Calculated properties

[DFT (r2SCAN)] Al5As3Ga2P4 (space group No. 160), Se_{P} (site 3 of 4), 1 in 16: theoretical largest energy gap near the Fermi level = 1.236 eV, theoretical E_LUMO − E_HOMO = 0.000 eV